DFT results

InAl5P3N3 (space group P3m1) by HSE -> calculated band gap 0.16 eV
KB3S5 (space group P1) by GGA-PBEsol -> calculated band gap 2.45 eV
Ga3PAsSb (space group Cm) by CAM-B3LYP -> calculated band gap 3.57 eV
Mo3GeSi2 (space group P4/mmm) by TM -> calculated band gap 0.00 eV
NbCuZn (space group P-6m2), fixed NbIrZn cell by revTPSS -> calculated band gap 0.00 eV
RbKLaYO4 (space group P2/m) by HSE -> calculated band gap 4.78 eV
chalcopyrite CuAlTe2 by HSE -> calculated band gap 2.19 eV [measured: band gap = 2.06 eV (chalcopyrite, 300 K)]
K3Y2LuTe6 (space group C2/m) by GGA-PBEsol -> calculated band gap 1.14 eV
Hf4Ni4AlGaSb2 (space group I-4) by HSE -> calculated band gap 0.62 eV
Zn2GaPN4 (space group I-4), (001) plane strained biaxially by +2% by optPBE-vdW -> calculated band gap 2.12 eV
Hf3SiO8 (space group P-43m) by r²SCAN -> calculated band gap 4.83 eV
YSBr (space group Pmmn) by HISS -> calculated band gap 4.35 eV
Sc3HfSn2N2 (space group P3m1) by HSE12 -> calculated band gap 0.00 eV
NaSnN (space group P63mc) by HSE06+D3(BJ) -> calculated band gap 1.86 eV
chalcopyrite-type LiPN2 by GW (G₀W₀@PBE) -> calculated band gap 5.33 eV
NaMg2AlS4 (space group I-42m), (100) plane strained biaxially by -2.4% by DSH -> calculated band gap 5.53 eV